At the DFT (PBE) level, Be substituting for Ga (site 4 of 6) in Ga6PAs5 (P3m1) (1 in 18) (remark: doubtful) shows a substitutional energy of 0.8 eV. According to MACE-MPA-0 (machine-learned potential), Pt at the Ni position in cubic CoNi₃Si₈ (Pm-3m) (1 of 6 replaced) has a substitutional energy of 0.2 eV. At the PBE+D3(BJ) level, Cr at the W position in 3R-tungsten disulfide (1 of 16 replaced) (remark: doubtful) shows a substitutional energy of 0.6 eV. According to r2SCAN meta-GGA, P at the Si position (site 6 of 7) in monoclinic Ge₃Si₇ (Cm) (1 of 21 replaced) (remark: doubtful: it includes the strain energy of another functional's geometry) has a substitutional energy of 0.4 eV. According to DFT-LDA, La substituting for Ca in CaHF (F-43m) (1 in 8) (remark: doubtful: it includes the strain energy of another functional's geometry) has a substitutional energy of 1.4 eV. At the DFT (PBEsol) level, Sb at the Ge position in rhombohedral BeGeAs₂ (R3m) (1 of 7 replaced) (remark: doubtful: it includes the strain energy of another functional's geometry) shows a substitutional energy of 1.0 eV. According to PBE+D3(BJ), Bi at the Te position in trigonal In₄TeSeS₂ (P3m1) (1 of 4 replaced) has a substitutional energy of 1.1 eV. According to DFT (PBEsol), Mg at the Li position in tetragonal LiVO₂ (P4/mmm) (1 of 8 replaced) has a substitutional energy of 0.0 eV. According to DFT (PBE), Ga at the Al position in FeSi-type PtAl (1 of 16 replaced) has a substitutional energy of 0.8 eV. According to DFT (PBE), As at the S position in trigonal WSSe (P-3m1) (+1.5% biaxial strain in the (0001) plane (indexed on the ordered cell), 1 in 8) (remark: doubtful: it includes the strain energy of another functional's geometry) has a substitutional energy of 1.9 eV. At the DFT (PBEsol) level, Zn at the Ag position in tetragonal silver gallium telluride (I-42d) (1 of 8 replaced) shows a substitutional energy of 0.3 eV. According to DFT (PBE), Cl substituting for C (next to 3 Nb and 2 Ta) in TaNbC2 (P-6m2) (1 in 16) (remark: doubtful: it includes the strain energy of another functional's geometry) has a substitutional energy of 3.1 eV.